DFT results

HSE12s predicts that Zr4Ta4Rh (I4/mmm, tetragonal) has a near-Fermi-level density of states (DOS, window half-width ≈ 0.4 eV) of 0.972 states/eV per atom and a mixing energy relative to Zr8Rh and Ta8Rh in the I4/mmm structure of 208.9 meV/atom. TM predicts that Au substituting for Pt (site 2 of 2) in NbPt3 (Pmmn) (1 in 24) has a near-Fermi-level density of states (DOS, window half-width ≈ 0.4 eV) of 0.580 states/eV per atom. r2SCAN meta-GGA predicts that Ag4GaSnSb2 (Pmm2, orthorhombic) has a near-Fermi-level density of states (DOS, window half-width ≈ 0.4 eV) of 0.306 states/eV per atom. DFT-LDA predicts that Si on the Ge site (Si_Ge) in La2Ni4GeP3 (P-4m2, tetragonal) (substituted fraction x = 1/4) has a near-Fermi-level density of states (DOS, window half-width ≈ 0.4 eV) of 0.535 states/eV per atom. DFT (PBEsol) predicts that neutral C at an interstitial site (C_i) in AgCu9 (Cmmm, orthorhombic) (50-atom simulation cell) has a near-Fermi-level density of states (DOS, window half-width ≈ 0.4 eV) of 0.295 states/eV per atom. r2SCAN meta-GGA predicts that Zr on the Ti site (Zr_Ti) in TiCoPtAl (I-4m2, tetragonal) (substituted fraction x = 1/8) (remark: doubtful: the average over energy may be far from the value at the Fermi level itself, and can even change the other way) has a near-Fermi-level density of states (DOS, window half-width ≈ 0.4 eV) of 0.522 states/eV per atom. DFT (PBEsol) predicts that Mg2Cu3Ga (P63/mmc) has a near-Fermi-level density of states (DOS, window half-width ≈ 0.4 eV) of 0.278 states/eV per atom. WC predicts that TiTaNi2Al2Si2 (Pmm2, orthorhombic) has a near-Fermi-level density of states (DOS, window half-width ≈ 0.4 eV) of 0.699 states/eV per atom. r2SCAN meta-GGA predicts that Li substituting for Ag in Mg4RhAg (P4/mmm) (1 in 4) (remark: doubtful) has a near-Fermi-level density of states (DOS, window half-width ≈ 0.4 eV) of 0.288 states/eV per atom. r2SCAN meta-GGA gives CrIr5 (Amm2) a near-Fermi-level density of states (DOS, window half-width ≈ 0.4 eV) of 0.893 states/eV per atom. HISS predicts that B on the N site (B_N) (site 2 of 2) in Ta5CN4 (P-6m2, hexagonal) (substituted fraction x = 1/16) has a near-Fermi-level density of states (DOS, window half-width ≈ 0.4 eV) of 0.317 states/eV per atom. DFT (PBEsol) predicts that Pb on the Tl site (Pb_Tl) in thallium monotelluride (TlTe) (C2/c, monoclinic) (substituted fraction x = 1/16) (remark: doubtful) has a near-Fermi-level density of states (DOS, window half-width ≈ 0.4 eV) of 0.213 states/eV per atom.